Calculated properties

| compound | symmetry | experiment | functional | remark | result |
|---|---|---|---|---|---|
| Al2Co3Nb | P4/mmm | - | DFT-PBEsol | - | density 7.445 g/cm3; average nearest-neighbour interatomic distance 2.473 Å; cell length a 2.774 Å; cell length c 9.380 Å; avg. NN distance at the Nb site (8 neighbors) 2.655 Å |
| Co4Au5 | I4/mmm | - | DFT-PBEsol | - | density 15.67 g/cm3; average nearest-neighbour interatomic distance 2.536 Å; cell length a 8.660 Å; cell length c 3.449 Å; avg. NN distance at the Co site (12 neighbors) 2.728 Å |
| Sm2O2Se | P-3m1 | a = 3.916, c = 6.912 Å (hexagonal La2O3 type) | DFT-PBEsol | - | density 7.654 g/cm3; average nearest-neighbour interatomic distance 2.441 Å; cell length a 3.874 Å; cell length c 6.871 Å; avg. NN distance at the Sm site (4 neighbors) 2.307 Å |
| C6H4BCl3N2Te | C2/m | - | r²SCAN+D3(BJ) | - | density 2.325 g/cm3; average nearest-neighbour interatomic distance 1.357 Å; cell length a 15.88 Å; b lattice parameter 7.196 Å; cell length c 10.30 Å; cell angle beta (conventional cell) 122.2 degrees |
| Ca2FeHfO6 | Fm-3m | - | DFT-PBEsol | - | density 5.946 g/cm3; average nearest-neighbour interatomic distance 2.036 Å; cell length a 7.711 Å; avg. NN distance at the Ca site (12 neighbors) 2.728 Å |
| Co5Mn3Pt2 | P3m1 | - | DFT-PBEsol | doubtful | density 12.36 g/cm3; average nearest-neighbour interatomic distance 2.442 Å; cell length a 2.564 Å; cell length c 20.05 Å; avg. NN distance at the Pt site (12 neighbors) 2.598 Å |
| AgMg3Y4 | P4/mmm | - | DFT-r2SCAN | - | density 4.191 g/cm3; average nearest-neighbour interatomic distance 3.231 Å; cell length a 3.756 Å; cell length c 15.06 Å; mean first-shell distance at the Y site 3.384 Å |
| HfSbV | I4/mmm | - | DFT-r2SCAN | - | density 10.14 g/cm3; average nearest-neighbour interatomic distance 2.802 Å; cell length a 4.045 Å; cell length c 14.06 Å; avg. NN distance at the Hf site (9 neighbors) 2.941 Å |
| FeZnTi2O6 | R3 | - | DFT-r2SCAN | - | density 5.017 g/cm3; average nearest-neighbour interatomic distance 1.920 Å; cell length a 5.101 Å; cell length c 13.79 Å; avg. NN distance at the Ti site (6 neighbors) 1.986 Å |
| S2Se4Te2TiV3 | P3m1 | - | r²SCAN+D3(BJ) | - | density 5.521 g/cm3; average nearest-neighbour interatomic distance 2.541 Å; cell length a 3.334 Å; cell length c 26.12 Å; avg. NN distance at the V site (6 neighbors) 2.461 Å |
| B2MoV | Amm2 | - | DFT-r2SCAN | - | density 7.228 g/cm3; average nearest-neighbour interatomic distance 2.047 Å; cell length a 3.024 Å; b lattice parameter 3.102 Å; cell length c 8.252 Å; avg. NN distance at the V site (6 neighbors) 2.266 Å |
| LuMgSn2 | P4/nmm | - | DFT-r2SCAN | - | density 7.528 g/cm3; average nearest-neighbour interatomic distance 3.040 Å; cell length a 4.345 Å; cell length c 10.20 Å; avg. NN distance at the Mg site (12 neighbors) 3.171 Å |